We ran RPA@r²SCAN on BaSbAsP (space group C2) and found that its BaSbAs₂–BaSbP₂ mixing energy (C2/m endmembers as reference) is 8.201 meV atom⁻¹. When Ba2Sb2As3P (space group P1) is calculated with HSE06 (remark: doubtful: it includes the strain energy of another functional's geometry), the BaSbAs₂–BaSbP₂ mixing energy (C2/m endmembers as reference) is 6.243 meV atom⁻¹. When Ba2Sb2AsP3 (space group P1) is calculated with LAK (remark: doubtful: it includes the strain energy of another functional's geometry), the BaSbAs₂–BaSbP₂ mixing energy (C2/m endmembers as reference) is 6.798 meV atom⁻¹.